Calculated properties

- Tl2SeSO4F2 (No. 6): HSE06 density ρ 4.929 g/cm^3, average nearest-neighbor distance 1.871 Å, unit-cell edge length a 4.691 Å, b-axis lattice constant 6.222 Å, cell length c 7.459 Å, angle between the a and c axes of the conventional cell 105.8 °
- Sr2AuCu (P21/m), (100) surface, 11.5 Å film: r2SCAN+SOC (remark: doubtful: it includes the strain energy of another functional's geometry) surface formation energy 0.58 J/m2
- Zr5Si3 (Fmmm), Mo substituting for Zr (14-fold site), 1 in 20: r2SCAN+SOC density of states within about 0.4 eV of the Fermi energy 0.847 states/eV per atom
- La$_{5}$Sb$_{3}$Br (P6$_{3}$/mcm), neutral interstitial H atom, 36-atom cell, from the pure elements: r2SCAN+SOC (remark: doubtful: it includes the strain energy of another functional's geometry) formation energy -0.19 eV